Calculated properties

At the r2SCAN molecular dynamics level, a lattice Mo atom given an initial recoil energy in MoS₂ (molybdenum sulfide) (2H polytype, bonded to 6 S, 150-atom cell at 0 K, at r2SCAN+rVV10's lattice, kicked along [-1 0.5 0.5 0.29], 24° from pointing at a bonded neighbour, on a line that passes 1.0 Å from the S atom 2.2 Å ahead, one trajectory after a recoil of 20.6 eV) shows a time to peak potential energy of 89.4 fs, a PKA displacement at the potential energy maximum of 2.59 angstrom, a shortest Mo-Mo interatomic distance in the supercell during the trajectory of 2.27 angstrom, a d_min(Mo–S) reached in the cell of 1.80 angstrom and a shortest S-S interatomic distance in the supercell during the trajectory of 2.08 angstrom.